{"formula": "Zn₂Hg₂Se₃S", "sg": "C2", "case": "(102)-oriented surface", "xc": "r²SCAN+rVV10", "surface energy [J/m²]": 0.44}
{"formula": "CuNiAs₂", "sg": "P-3m1", "xc": "r2SCAN", "density [g/cm³]": 7.51, "energy above competing phases [meV/atom]": 56, "cohesive energy [eV/atom]": 3.73, "states at Fermi level [per eV per atom]": 0.34}